DFT results

With r²SCAN, we obtain for Sc8P3NSe4 (space group #166) a wavelength of the dip in R(λ) of 730 nm and a R at the reflectance dip of 22 %.

Calculations on Y5RhTe4 (space group #139) with r2SCAN+rVV10 yield a wavelength of the dip in R(λ) of 680 nm and a R at the reflectance dip of 21 %.